Q: What does rev-vdW-DF2 give for Cl4 Li1 Na3 [Pm-3m] (remark: doubtful: the cell and its end members may not have kept one structure)?
A: The formation energy referenced to the Fm-3m phases of NaCl and LiCl is 24.62 meV per atom.